Compound	Space group	Case	Method	Remark	Result
SiO2	P3121	α-quartz phase, (0001) biaxial tension with equal in-plane strains, zero out-of-plane normal stress	RPBE	past the first instability in r2SCAN	mean in-plane true stress (at 34% biaxial strain) 45.6 GPa
InGaZnO4 (amorphous, 6.9 surface OH per nm²)	-	In atom (bonded to 3 C, and to O of the surface) of intact adsorbed InEt3, surface coverage 0.86 nm⁻²	r2SCAN+rVV10	one small patch, and a learned potential made the glass; the surface is metastable, as it has a lower form	shortest bond length In-C 2.20 Å; longest bond length In-C 2.21 Å; bond length In-O (to the surface) 2.29 Å; height above the adsorbate-free surface's top heavy atom 1.9 Å